First-principles data

formula	space group	system	functional	surface energy σ [J/m2]
Pr2USe5(0 0 1) surface	No. 62	top layer Se, then 3 Se	r2SCAN+rVV10	0.61